Simulation summary

r²SCAN+rVV10 gives Y4InTe3 (space group Cmmm, #65) a V/N of 29.4 Å³ per atom. r²SCAN+rVV10 gives C17H13AgClN3O4S (space group P-1) a V/N of 10.0 Å³ per atom. r²SCAN+U gives K3PuCl6 (space group R-3, #148) a V/N of 35.1 Å³ per atom. DFT (r2SCAN) gives ZnIn6Ga (space group Amm2, #38) a V/N of 24.0 Å³ per atom. DFT (r2SCAN) gives CaAgGa2Al (space group I-4m2, #119) a V/N of 19.9 Å³ per atom. DFT (r2SCAN) predicts that Hf2RuPd (space group P4/mmm, #123) has a V/N of 17.5 Å³ per atom. DFT (r2SCAN) gives NiPdAl (space group P4/nmm, #129) a V/N of 13.2 Å³ per atom. r²SCAN+rVV10 predicts that potassium selenocyanate (space group P21/c, #14) has a V/N of 23.2 Å³ per atom. DFT (r2SCAN) predicts that NbNi3P2 (space group Pm, #6) has a V/N of 12.1 Å³ per atom. DFT (r2SCAN) predicts that CoNiGa2 (space group Fm-3m, #225) has a V/N of 11.9 Å³ per atom. DFT (r2SCAN) predicts that Fe4CoPt3 (space group I4/mmm, #139) has a V/N of 13.4 Å³ per atom. DFT (r2SCAN) predicts that ZrAu4Al2 (space group Pnma, #62) has a V/N of 17.9 Å³ per atom. DFT (r2SCAN) gives Ca5Ag (space group C2/m, #12) a V/N of 37.1 Å³ per atom. DFT (r2SCAN) predicts that Mg2Pd3O8 (space group C2/m, #12) has a V/N of 11.3 Å³ per atom. r²SCAN+rVV10 predicts that Sr2Pd3Bi4 (space group Fmmm, #69) has a V/N of 26.6 Å³ per atom. DFT (r2SCAN) predicts that BaMg9Ag2 (space group I41/amd, #141) has a V/N of 24.0 Å³ per atom. r²SCAN+U predicts that FrMo(SO4)2 (space group P-3, #147) has a V/N of 16.4 Å³ per atom. DFT (r2SCAN) predicts that CaIr3Si2 (space group P6/mmm) has a V/N of 16.3 Å³ per atom. r²SCAN+rVV10 predicts that Cs3KSb2O5 (space group Cm, #8) has a V/N of 24.6 Å³ per atom. r²SCAN+rVV10 gives K2TlPbCl6 (space group P21/c, #14) a V/N of 30.0 Å³ per atom. DFT (r2SCAN) gives Y166 (space group P6/mmm, #191) a V/N of 19.7 Å³ per atom. DFT (r2SCAN) gives Ag3Bi3AlS8 (space group R-3m) a V/N of 22.3 Å³ per atom. DFT (r2SCAN) gives Ca2AgZn16 (space group R3m, #160) a V/N of 16.0 Å³ per atom. DFT (r2SCAN) gives Y4SiPS2 (space group P2/m, #10) a V/N of 22.8 Å³ per atom.